Simulation summary

Calculations on polar orthorhombic (Pca21) Hf0.5Zr0.5O2 with Gd on 6.25% of the cation sites and compensating vacancies on 1.56% of the O sites ((111) film at +3% biaxial strain, one quasi-random Hf15Zr15Gd2O63 cell, single domain, axis 1 the long one and 3 along the polarization as counted from fluorite) with DFT (PBEsol) (remark: not checked against measurements) yield a piezoelectric constant e33 of -2.18 C/m², a piezoelectric constant e31 of -3.65 C/m², a piezoelectric constant e32 of -2.96 C/m², a piezoelectric constant e15 of -0.48 C/m² and a piezoelectric constant e24 of 0.81 C/m².
With r2SCAN meta-GGA, we obtain for Be and Sn co-doped wurtzite AlN (12.5% and 12.5% of cation sites, respectively) (cell and ions relaxed to zero stress, one Al₃₆Be₆Sn₆N₄₈ SQS cell, single ferroelectric domain) (remark: not checked against measurements) a piezoelectric constant e33 of 1.49 C/m², a piezoelectric constant e31 of -0.56 C/m², a piezoelectric constant e15 of -0.27 C/m² and a piezoelectric stress constant e31,f of a clamped thin film of -1.02 C/m².
Calculations on charge-compensated V-doped polar orthorhombic HfO₂ (Pca2_1) with V on 12.5% and vacancies on 3.12% of the cation sites (fully relaxed, one Hf₂₇V₄O₆₄ special quasirandom structure (SQS), single-domain, x_1 along the long axis and x_3 along P, with P referenced to fluorite) with DFT (PBEsol) (remark: not checked against measurements) yield a piezoelectric constant e33 of -1.52 C/m², a piezoelectric constant e31 of -2.06 C/m², a piezoelectric constant e32 of -1.40 C/m², a piezoelectric constant e15 of -0.36 C/m² and a piezoelectric constant e24 of 0.75 C/m².
With r2SCAN+rVV10, we obtain for HfO₂:Y (Pca2₁, 12.5% cation-site substitution, 3.12% of O sites vacant for charge balance) (ε_biax = +2%, (111) film, one Hf₂₈Y₄O₆₂ SQS, monodomain, axes: 1 long, 3 along P (P = 0 in fluorite)) (remark: not checked against measurements; functionals disagree widely) a piezoelectric constant e33 of -0.68 C/m².